Calculated properties

ordered PtSSe$_{0.5}$Te$_{0.5}$ [Cm, monoclinic], ε = -3% along [010], all other strain components zero by PBE → density of states N(E) averaged over approximately E$_F$ ± 0.4 eV 0.256 states/eV per atom
ordered Ta$_{0.25}$Nb$_{0.75}$Co$_2$ [P3m1, trigonal], FM ordering by PBEsol → density of states N(E) averaged over approximately E$_F$ ± 0.4 eV 1.454 states/eV per atom, electron spin polarization in an energy window around E$_F$ -5.04 %, maximum site-projected spin moment 0.420 Bohr magnetons
dicopper tin trisulfide (Cu$_2$SnS$_3$) [Cm, monoclinic], Cm ordering by RPBE → density of states N(E) averaged over approximately E$_F$ ± 0.4 eV 0.372 states/eV per atom
Co$_8$MoNb$_3$ [P$\bar{4}$m2, tetragonal], at 3 gigapascals by PBEsol → density of states N(E) averaged over approximately E$_F$ ± 0.4 eV 1.615 states/eV per atom, maximum site-projected spin moment 0.000 Bohr magnetons
Sn$_4$Cu$_3$Au$_4$Pd [C2/m, monoclinic], uniaxial strain ε = -0.8% along [010] by LDA → density of states N(E) averaged over approximately E$_F$ ± 0.4 eV 0.314 states/eV per atom, strain energy E$_s$ 0.509 meV/atom, σ$_{uniaxial}$ (tensile > 0) -1.089 GPa
Pt$_2$NbSi$_3$ [Pmc2$_1$, orthorhombic] by LDA → density of states N(E) averaged over approximately E$_F$ ± 0.4 eV 0.303 states/eV per atom
Sn$_8$Ni$_3$Co [P4/mmm, tetragonal] by LDA → density of states N(E) averaged over approximately E$_F$ ± 0.4 eV 0.412 states/eV per atom
Nb$_3$ZrHf$_2$N$_6$ [P3m1, trigonal] by AM05 → density of states N(E) averaged over approximately E$_F$ ± 0.4 eV 0.374 states/eV per atom
alpha-tin monoxide [P4/nmm, tetragonal], optimized starting from the Cmca phase by LDA → density of states N(E) averaged over approximately E$_F$ ± 0.4 eV 0.054 states/eV per atom, polycrystalline shear modulus in the Voigt-Reuss-Hill approximation 28.53 GPa, VRH-averaged elastic modulus E 70.93 GPa, C11 101.7 GPa, C12 86.64 GPa, C13 17.79 GPa
K$_4$P$_3$ [Cmcm, orthorhombic] by PBE → density of states N(E) averaged over approximately E$_F$ ± 0.4 eV 0.264 states/eV per atom
TiCo6Ge6 [P6/mmm], +1% biaxial strain in the (11-20) plane by PBE → density of states N(E) averaged over approximately E$_F$ ± 0.4 eV 0.883 states/eV per atom, strain energy E$_s$ 3.234 meV/atom, mean in-plane stress (negative in compression) 3.437 GPa
NbMo3Se8 [P-6m2] by rev-vdW-DF2 → density of states N(E) averaged over approximately E$_F$ ± 0.4 eV 0.223 states/eV per atom
Pt2CdSe3 [P-3m1] by r2SCAN → density of states N(E) averaged over approximately E$_F$ ± 0.4 eV 0.139 states/eV per atom
Mo$_2$WNbGe$_8$ [Pmmm, orthorhombic], uniaxial strain ε = +1% along [100] by PBE → density of states N(E) averaged over approximately E$_F$ ± 0.4 eV 0.313 states/eV per atom, strain energy E$_s$ 0.974 meV/atom, σ$_{uniaxial}$ (tensile > 0) 2.011 GPa
palladium diselenide (PdSe$_2$) [Pbca, orthorhombic] by optB88-vdW (remark: doubtful: the cell's symmetry or starting geometry may have kept it from a lower structure) → density of states N(E) averaged over approximately E$_F$ ± 0.4 eV 0.605 states/eV per atom
zirconium diarsenide (ZrAs$_2$) [Pnma, orthorhombic], +3% (100) biaxial strain by PBEsol → density of states N(E) averaged over approximately E$_F$ ± 0.4 eV 0.225 states/eV per atom
Fe$_2$PBr [P4mm, tetragonal], FM ordering by LDA → density of states N(E) averaged over approximately E$_F$ ± 0.4 eV 0.794 states/eV per atom, electron spin polarization in an energy window around E$_F$ -24.30 %, maximum site-projected spin moment 2.075 Bohr magnetons
ordered Ge$_{0.5}$Si$_3$Sn$_{0.5}$C$_3$ [R3m, rhombohedral] by PBE → density of states N(E) averaged over approximately E$_F$ ± 0.4 eV 0.127 states/eV per atom
PbSi$_5$C$_5$Sn [P3m1, trigonal], at 4 gigapascals by r2SCAN (remark: doubtful) → density of states N(E) averaged over approximately E$_F$ ± 0.4 eV 0.114 states/eV per atom
Nb$_5$TaN$_6$ [Imm2, orthorhombic], uniaxial strain ε = -1% along [001] by r2SCAN → density of states N(E) averaged over approximately E$_F$ ± 0.4 eV 0.115 states/eV per atom, strain energy E$_s$ 2.025 meV/atom, σ$_{uniaxial}$ (tensile > 0) -5.468 GPa
ordered Ta$_{0.5}$Nb$_{0.5}$P [Fmm2, orthorhombic] by rev-vdW-DF2 → density of states N(E) averaged over approximately E$_F$ ± 0.4 eV 0.234 states/eV per atom
Hf2ZrNbO8 [Amm2] by TPSS (remark: doubtful) → density of states N(E) averaged over approximately E$_F$ ± 0.4 eV 0.304 states/eV per atom
Pb$_3$Pd$_5$ [Pbam, orthorhombic] by PW91 → density of states N(E) averaged over approximately E$_F$ ± 0.4 eV 0.464 states/eV per atom
Ti$_2$WTa$_4$C$_7$ [Cm, monoclinic], (001) plane strained biaxially by -2.4%, remaining dimensions unchanged by PBE (remark: doubtful: the average over energy may be far from the value at the Fermi level itself, and can even change the other way) → density of states N(E) averaged over approximately E$_F$ ± 0.4 eV 0.313 states/eV per atom
LaLiP$_2$O$_7$ [I$\bar{4}$m2, tetragonal], keeping the LiLaSb$_2$O$_7$ lattice by PW91 (remark: doubtful) → density of states N(E) averaged over approximately E$_F$ ± 0.4 eV 0.185 states/eV per atom
In$_3$N$_2$P [P3m1, trigonal] by PBEsol → density of states N(E) averaged over approximately E$_F$ ± 0.4 eV 0.078 states/eV per atom
VHfO$_4$ [P2$_1$/c, monoclinic] by PBEsol → density of states N(E) averaged over approximately E$_F$ ± 0.4 eV 0.420 states/eV per atom, maximum site-projected spin moment 0.987 Bohr magnetons
manganese diselenide (MnSe$_2$) [Pa$\bar{3}$, cubic] by PBEsol → density of states N(E) averaged over approximately E$_F$ ± 0.4 eV 0.744 states/eV per atom, electron spin polarization in an energy window around E$_F$ -86.65 %, maximum site-projected spin moment 1.171 Bohr magnetons; vs lab value: MnSe2 (pyrite, Pa-3): ordered moment = 5 μB (for Mn)
tetragonal Tl-2201, +3% (100) biaxial strain by PBEsol → density of states N(E) averaged over approximately E$_F$ ± 0.4 eV 0.117 states/eV per atom
Al$_4$Zr$_8$CN$_3$ [P$\bar{3}$m1, trigonal] by PBEsol → density of states N(E) averaged over approximately E$_F$ ± 0.4 eV 0.379 states/eV per atom
Co$_2$Li$_9$Ba [P6/mmm, hexagonal] by LDA → density of states N(E) averaged over approximately E$_F$ ± 0.4 eV 0.800 states/eV per atom, electron spin polarization in an energy window around E$_F$ -43.84 %, maximum site-projected spin moment 1.167 Bohr magnetons
NiNbSi [P4/nmm, tetragonal] by PBE → density of states N(E) averaged over approximately E$_F$ ± 0.4 eV 0.778 states/eV per atom, total energy with respect to the F$\bar{4}$3m-ordered phase 314.8 meV/atom